Simulation summary

clean Si(100)-p(2×2) with buckled dimers, one impact of a neutral 25 eV Xe atom, impact along the surface normal, target point offset 0.1 Å from the highest Si, initial lateral distances 0.10 Å to top Si and 1.82 Å to subsurface Si (1.4 Å deep), substrate temperature 0 K, depths referenced to the highest host atom, positive inward by r2SCAN molecular dynamics (remark: one trajectory, not a mean) => E_kin of the projectile at 59.4 fs 10.99 eV, E_kin of the projectile at 75.9 fs 8.17 eV, E_kin of the projectile at 153.5 fs 1.54 eV, E_kin of the projectile at 278.4 fs 1.00 eV, E_kin of the projectile at 422.4 fs 2.78 eV, E_kin of the projectile at 509.4 fs 3.46 eV
reaction Mo((CH3)3CN)2(N(CH3)2)2* → Mo((CH3)3CN)2(CH3NCH2)(N(CH3)2)* + H* on Mo/Si-terminated tetragonal MoSi2(110) by RPBE//rev-vdW-DF2 (remark: this method puts whole depositions too far uphill) => ΔE_r (each adsorbed species calculated separately) 0.18 eV
In2O3 in the amorphous phase, In atom (bonded to 6 O; 3.81 Å from the defect) at interstitial H (charge +1; as a hydroxyl; nearest metals In at 2.4 Å, In at 2.7 Å, In at 2.8 Å, In at 2.9 Å and In at 3.7 Å) by r2SCAN (remark: such values missed their lab check, which had only other elements; a learned potential made the glass) => indium-115 quadrupolar coupling C_Q 169 MHz, η_Q 0.46
adsorbate-free Mo(110), N atom (bonded to 2 H and C, and to Mo of the surface) of intact adsorbed tBuNH2, adsorption density 0.89 nm⁻² by PBEsol ΔSCF on r2SCAN+rVV10 geometries (remark: its lab check passed, but had no case like this) => N 1s binding energy (referenced to the Fermi level, calibrated to one measured line) 399.71 eV
amorphous InGaZnO4 with 6.9 OH/nm², band of the antisymmetric C-H stretch of CH3 bonded to Ga (2 modes per cell) at the reacting site after the step O-GaMe2* + H2O → O-GaMe(OH)* + CH4 (earlier: GaMe3 binds at O-H and loses Me as CH4), supercell cross-section 1.2 nm² by PBEsol (remark: one small patch, and a learned potential made the glass; the product may have lower forms) => average length of the stretching bonds 1.101 Å
amorphous Ga-Zn-O with Ga:Zn = 2:1, O atom (bonded to 2 Ga and 1 Zn; 3.53 Å from the defect) at an O vacancy holding one H (charge +1; as H on metal; the missing O was bonded to 2 Ga and 1 Zn; nearest metals Ga at 2.1 Å, Zn at 2.4 Å, Ga at 2.5 Å, Ga at 2.6 Å and Zn at 3.2 Å) by r2SCAN (remark: such values missed their lab check; a learned potential made the glass) => C_Q(¹⁷O) 6.58 MHz, η_Q 0.48
uncoated rutile-phase SnO2(110), ordered monolayer of the carboxylic acid C12H22O2 (R-COOH → RCOO* + H*, R = undec-10-enyl, H* on a surface anion), molecules packed at 4.66 per nm², 2 to a cell by rev-vdW-DF2 (remark: not checked against measurements; sensitive to the slab's thickness; not every molecule is bonded to the surface; protons moved, so the layer isn't quite the equation's product) => monolayer formation energy per molecule from the uncoated substrate and the vapor (negative values favorable) -2.59 eV, grafting energy per unit area from the vapour onto the ungrafted surface (negative = favourable) -12.1 eV/nm²
gaseous HfMe4, name: tetramethylhafnium by binary-encounter-Bethe (BEB) theory on G0W0 levels//ωB97X-D3(BJ) (remark: not checked against measurements) => electron-impact total ionization cross section (TICS) at 70 eV 18.8 Å², electron-impact total ionization cross section (TICS) at 100 eV 18.0 Å², electron-impact total ionization cross section (TICS) at 200 eV 13.9 Å², electron-impact total ionization cross section (TICS) at 500 eV 8.00 Å², electron-impact total ionization cross section (TICS) at 1000 eV 4.81 Å²
amorphous In-Ga oxide (In:Ga = 2:1), O atom (neighbours Ga at 1.93 Å (which has 6 O), Ga at 2.02 Å (5 O), In at 2.22 Å (6 O), In at 2.23 Å (6 O); 3.0 Å from the defect) at an O vacancy (charge +2; the missing O was bonded to 2 In and 1 Ga; nearest metals Ga at 2.0 Å, In at 2.2 Å, In at 2.6 Å, In at 3.0 Å and Ga at 3.4 Å) by r2SCAN with half a core hole (remark: such values missed their lab check; a learned potential made the glass) => oxygen K-edge absorption threshold shift ΔE relative to the same atom in the absence of the defect -0.29 eV, change in oxygen K-edge X-ray absorption centroid energy from that of the same atom without the defect 0.23 eV
ordered Hf0.5Zr0.5O2 [Pc], defect pair of the hydrogen interstitial and a gallium atom occupying a hafnium lattice site, polar orthorhombic phase, Hf and Zr in alternate (001) planes, charge +1, spin 1/2, about C1 symmetry, nucleus: O with 2 Hf at 2.10 to 2.18 Å, 1 Zr at 2.25 Å and 1 O at 2.27 Å, 2.27 Å from the atom with the most spin by DD-PBE0 on HSE06 geometries (remark: a lower, rearranged state exists) => isotropic ¹⁷O hyperfine constant A_iso -54.1 MHz, electron–nuclear dipolar coupling constant T for ¹⁷O (A∥ = A_iso + 2T) -62.3 MHz, e²qQ/h for ¹⁷O -5.28 MHz, atomic spin population (Voronoi partitioning) 0.383 electrons
TiSi [Pnma], beryllium atom occupying a titanium lattice site, Δμ_i ≤ 0 and vacancy E_f ≥ 0 as the only bounds on the rich limits, no limits from other compounds by r2SCAN (remark: not checked against measurements) => solution energy of Be under Ti-rich conditions, relative to bulk Be 3.45 eV, solution energy of Be under Si-rich conditions, relative to bulk Be 1.84 eV
gas-phase dissociation MgCp(NEt2)⁺ → MgCp⁺ + NEt2 by ωB97M-V//ωB97X-D3(BJ) (remark: not checked against measurements) => 0 K dissociation energy 2.78 eV
GaSb (F-43m) with 6.25% of the Ga atoms replaced by Zn (1.1×10²¹ cm⁻³), neutral dopants in a periodic supercell, lattice constants fixed at the undoped r2SCAN+rVV10 values, without SOC by LAK on r2SCAN geometries (remark: the same calculation in HSE06 missed its lab check) => rigid-band blue shift of the absorption edge of the undoped host at the same hole density 0.706 eV, optical effective mass m*_opt (undoped host, rigid bands, same hole concentration) 0.354 m_0, unscreened ħω_p (undoped host, rigid bands, same hole concentration) 2.07 eV
non-crystalline In–Ga–Zn oxide with [In]:[Ga]:[Zn] = 4:1:1, In atom (bonded to 5 O; 3.14 Å from the defect) at an O vacancy (charge +2; the missing O was bonded to 3 In; nearest metals In at 2.3 Å, In at 2.5 Å, In at 2.8 Å, In at 3.0 Å and In at 3.1 Å) by r2SCAN (remark: not checked against measurements; a learned potential made the glass; without the cell's charged background, about 0.2 eV higher per unit of positive charge; with the core hole its sign may differ) => In 1s XPS binding energy shift (initial-state approximation) referenced to the mean of all In sites in the defect-free film 0.10 eV, In 1s BE shift (initial state only, same atom, defective minus pristine) 0.29 eV
an O vacancy near the interface of amorphous SiO2 on amorphous InGaZnO4, 0.7 Å into the amorphous InGaZnO4 from interface 2 by TASK (remark: one site in one model; one charge is only metastable; the glass itself may hold the carrier; includes a wider rearrangement of the stack; the same calculation in HSE06 missed its lab check) => 0/-2 CTL referenced to the VBM of amorphous InGaZnO4 3.32 eV, -1/-2 CTL referenced to the VBM of amorphous InGaZnO4 3.44 eV
amorphous In-Ga oxide (In:Ga = 1:5), Ga atom (neighbours O at 1.87, 1.87, 2.07 and 2.12 Å; nearest metal Ga at 2.97 Å; 3.71 Å from the defect) with the most spin in its sphere at an O vacancy holding one H (charge 0; as H on metal; the missing O was bonded to 1 In and 2 Ga; nearest metals Ga at 1.8 Å, Ga at 2.2 Å, In at 2.2 Å, Ga at 2.9 Å and Ga at 3.3 Å) by HSE06 on r2SCAN geometries (remark: a learned potential made the glass; it may ionize in a larger cell; this form is never the stable one in HSE06) => s-projected atomic spin population (PAW sphere) 0.155 electrons, p contribution to the atom's net spin in its projector augmented-wave (PAW) sphere 0.110 electrons, l = 2 spin population in the atom's PAW augmentation sphere 0.011 electrons